{"formula": "PtLaCa", "sg": "P4/mmm", "xc": "r2SCAN", "ΔE_f [eV/atom]": -0.9}